Simulation summary

Crystal & Symmetry & Case & Functional & Remark & Substitution energy E$_{sub}$ [eV] \\
\hline
MgW$_{2}$O$_{6}$ & Pmn2$_{1}$ & S dopant on an O site (SO) (site 1 of 4), 1 in 24 & DFT (PBEsol) & - & 3.6 \\
1T-HfSe$_{2}$ & - & La dopant on a Hf site (LaHf), 1 in 9 & rVV10 & - & 0.1 \\
RhPCl2 & - & As substituting for P in a sheet, 1 in 9 & MACE-MPA-0+D3(BJ) (machine-learned potential) & - & 0.4 \\
MgZrGa2 & P4/mmm & Zn substituting for Ga, 1 in 16 & hybrid DFT (HSE06) & - & 0.2 \\
ordered SnS$_{1.5}$Se$_{0.25}$Te$_{0.25}$ & P3m1 & Sb dopant on a Sn site (SbSn) (site 4 of 4), 1 in 16 & r²SCAN+D3(BJ)-ATM & - & 1.1 \\
AlB$_{2}$P$_{3}$ & Pmm2 & Ge dopant on an Al site (GeAl), 1 in 8 & DFT (r2SCAN) & doubtful & 1.5 \\
Cu2HgGeSe2Te2 & C2 & I substituting for Te, 1 in 8 & BEEF-vdW & doubtful: it includes the strain energy of another functional's geometry & 0.1 \\
chalcopyrite CuInS2 & I-42d & Ta substituting for In, 1 in 8 & PET-OMat-S (machine-learned potential) & - & 1.0 \\